Simulation summary

LAK on r²SCAN geometries predicts that an O atom (bonded to 2 In, 1 Ga and 1 Zn; to 2 In and 1 Ga without the defect; 3.50 Å from the defect) at interstitial H (charge -1; as a hydroxyl; nearest metals Ga at 2.5 Å, In at 2.7 Å, In at 2.9 Å, In at 2.9 Å and Zn at 3.0 Å) in InGaZnO4 (amorphous) (remark: such values missed their lab check; a learned potential made the glass; it may ionize in a larger cell; metals trap two of the electrons, and in HSE06 such forms are almost never as stable as charge +1; includes a lasting rearrangement of the glass; the sign means little, as η is near 1) has a ¹⁷O C_Q of 3.35 MHz.
transition-state theory on HSE06-D3(BJ)//r²SCAN+rVV10 predicts that tetrakis(dimethylamido)hafnium adsorbed on a full inhibitor layer of methanesulfonic acid (bound by MeSO3H + OH* → CH3SO3* + H2O; 3.4 per nm²) on amorphous SiO2 with 4.1 OH per 100 Å² of surface (surface cell area 1.45 nm²) (remark: not checked against measurements; one patch of a glass that a learned potential made; the adsorbed precursor has a lower state, perhaps behind a barrier; the slab has a lower form; with estimated vibrations) has a 150 °C rate constant for desorption as the intact molecule, as log10(k/s⁻¹) of 12.8.
r²SCAN+rVV10 on r²SCAN geometries gives (111) cleavage with Al replacing Cu atoms at the fracture plane in Cu (Fm-3m) (Al areal density 4.52 nm⁻², i.e. 1 per 4 in-plane primitive cells, uncharged cell, interlayer spacing 2.06 Å at the cut) (remark: not checked against measurements) a relaxed cleavage energy (sum over both faces) of 3.51 J m-2.
r²SCAN+rVV10 predicts that wurtzite Zn0.67Mg0.33O doped with Ga (12.5% of cation sites), charge-compensated by cation vacancies (6.25% of cation sites) (zero stress, one Zn23Mg16Ga6O48 special quasirandom structure (SQS)) has a cell volume normalised by the number of cation sites of 23.18 Å³, a c/a ratio of 1.562 and a u_avg (wurtzite internal parameter) of 0.3981.
rev-vdW-DF2 gives the reaction CH3CCH* → CH3CC* + H* on Mo/N-terminated β-Mo2N(001) (remark: not checked against measurements) a reaction energy with each species adsorbed separately of -0.09 eV.
HSE06 on r²SCAN geometries gives an O atom (bonded to 2 In, 1 Ga and 1 Zn at 1.97 to 2.25 Å) in amorphous multicomponent oxide with In, Ga and Zn cations in a mole ratio of 2:1:2 (no defects, quench #2) (remark: such values missed their lab check; a learned potential made the glass) a ¹⁷O C_Q of 2.85 MHz.
PBEsol on r²SCAN+rVV10 geometries predicts that Ce substituting for Hf at a (011)-oriented head-to-tail 90° domain wall in ferroelectric orthorhombic HfO2 (Pca21) (b/c-exchange twin generated by (a,c,b), defect carrying charge 0 at (0, 0, 0) in the high-symmetry nonpolar cell, 1 per 74 Å² of twin wall, each O ion keeps its cation tetrahedron as the wall shifts) (remark: not checked against measurements; the wall slides freely from some places) has an overall barrier to wall passage through the defect, lower-barrier direction of 0.172 eV and an overall migration barrier of the domain wall past the defect in the harder direction of 0.242 eV.
r²SCAN+rVV10 predicts that pyridine adsorbed on Si(100)-(2×1), with one H on each dimer atom (coverage 0.85 per nm², intact) (remark: not checked against measurements) has an E_slab+ads − E_slab − E_ads,free of -0.30 eV.